Simulation summary

Ta2Ba2O7 in Cmcm, n-type carriers
functional: HSE06+SOC
Seebeck coefficient at 900 K and a carrier concentration of 1e+18 cm⁻³: -717 μV K⁻¹
Seebeck coefficient at 900 K and a carrier concentration of 1e+19 cm⁻³: -519 μV K⁻¹
Seebeck coefficient at 900 K and a carrier concentration of 1e+20 cm⁻³: -324 μV K⁻¹
Seebeck coefficient at 900 K and a carrier concentration of 1e+21 cm⁻³: -146 μV K⁻¹